Computed values

Task: estimate the r²SCAN+rVV10 result for SbS2 in P21/c.
Answer: minimum optical vibrational frequency 40 cm^-1 and highest Γ-point phonon frequency including LO–TO splitting 453 cm^-1

Task: estimate the r²SCAN+U+rVV10 result for Cu(BF4)F in No. 85.
Answer: minimum optical vibrational frequency 68 cm^-1

Q: What does r2SCAN give for LaAg8In4 in No. 140?
A: The minimum optical vibrational frequency is 38 cm^-1, the highest zone-centre vibrational wavenumber excluding the longitudinal-optical (LO) shift is 190 cm^-1 and the frequency of La vibrating in phase with its periodic images is 50 cm^-1.

Q: What does r2SCAN give for ZrV2O7 in Pa-3?
A: The minimum optical vibrational frequency is 51 cm^-1 and the negative-permittivity bandwidth in the 770–1250 cm⁻¹ range is 225 cm^-1.

Q: What does r²SCAN+U give for Be18Al3CrO24 in No. 162?
A: The minimum optical vibrational frequency is 113 cm^-1.

Task: estimate the r2SCAN result for Cu6Cr3RhMo4O24 in C2/c.
Answer: minimum optical vibrational frequency 95 cm^-1

Task: estimate the r²SCAN+U result for inverse trirutile V2WO6.
Answer: minimum optical vibrational frequency 50 cm^-1

Task: estimate the r²SCAN+U result for BaLaNiNbO6 in No. 11.
Answer: minimum optical vibrational frequency 41 cm^-1

Task: estimate the r²SCAN+U+rVV10 result for cubic hafnium pyrovanadate in No. 205.
Answer: minimum optical vibrational frequency 43 cm^-1, highest Γ-point phonon frequency including LO–TO splitting 1061 cm^-1 and negative-permittivity bandwidth in the 770–1250 cm⁻¹ range 216 cm^-1

Task: estimate the r2SCAN result for LiGd3W3SiO16 in P-4.
Answer: minimum optical vibrational frequency -106 cm^-1

Task: estimate the r²SCAN+U result for Na6Fe3(PO4)4 in No. 2.
Answer: minimum optical vibrational frequency 30 cm^-1